When Fe3CoNi8 (space group Pmmm) is calculated with PBEsol, the magnetic moment is 1.2 μ_B/atom.

When FeVN2Cl2 (space group P-6m2) (-1% uniaxial strain along [1-100]) is calculated with rev-vdW-DF2, the magnetic moment is 0.7 μ_B/atom.

When Ta7Fe6 (space group R-3m) (+1.6% biaxial strain in the (0001) plane) is calculated with PBE, the magnetic moment is 0.5 μ_B/atom.

We ran PW91 on ZrWMnOs (space group I-4m2) and found that its magnetic moment is 0.0 μ_B/atom.